Simulation summary

compound & case & functional & remark & transition level above valence band of amorphous ZrO2 (-1/-2) [eV] \\
\hline
missing O atom near the interface of amorphous ZrO$_2$ with amorphous Al$_2$O$_3$ & d$_{int}$ = 0.1 Å (in a-Al$_2$O$_3$, from interface #1) & DFT-HSE06 & one site in one model; one charge is only metastable; the glass itself may hold the carrier; this method missed its lab check & 5.08 \\